DFT results

Within DFT-PBE, tetragonal Cd₄YAsO₄ in P4/mmm is found to have a lowest zone-center optical phonon frequency (negative if imaginary) of 50.81 cm⁻¹.
Within DFT (LDA), rhombohedral lead mercury sulfide PbHgS₂ in R3̄m (at 8 GPa) is found to have a lowest zone-center optical phonon frequency (negative if imaginary) of 74.65 cm⁻¹.
Within PET-MAD-S 1.6 (machine-learned potential), TiTaAl6 in Cmmm is found to have a lowest zone-center optical phonon frequency (negative if imaginary) of 136.3 cm⁻¹.
Within PET-OMAD-S (machine-learned potential), rhombohedral scandium yttrium nitride Sc₄YN₅ in R3̄m is found to have a lowest zone-center optical phonon frequency (negative if imaginary) of 116.5 cm⁻¹.
Within PET-OMat-S (machine-learned potential), LiNbO3-type SnMgO₃ (-2% uniaxial strain along [0001]) is found to have a lowest zone-center optical phonon frequency (negative if imaginary) of 182.3 cm⁻¹.
hexagonal zirconium cobalt phosphide ZrCoP in P6̄2m was studied in SevenNet-l3i5 (machine-learned potential), where its lowest zone-center optical phonon frequency (negative if imaginary) equals 82.97 cm⁻¹.
Cs2YAsSe in P-6m2 was studied in DFT-PBE, where its lowest zone-center optical phonon frequency (negative if imaginary) equals -25.10 cm⁻¹.
GeSi3 in P2/m (-0.5% uniaxial strain along [100]) was studied in DFT-PBE, where its lowest zone-center optical phonon frequency (negative if imaginary) equals 75.88 cm⁻¹.